Calculated properties

When an ordered monolayer of the phosphonic acid C11H25O4P (R-PO(OH)2 → RPO3H* + H*, R = 11-hydroxyundecyl, H* on a surface anion) on clean (10-10) facet of AlN (4.32 × 10¹⁴ molecules/cm², 2 per cell) is calculated with BEEF-vdW on rev-vdW-DF2 geometries (remark: this kind of calculation missed its lab check; such changes were mostly too negative; protons moved, so the layer isn't quite the equation's product; the molecules pull a cation off the surface, and may etch it), the work function shift relative to the uncoated surface, from the vacuum potential step in the absence of band bending is 0.15 eV.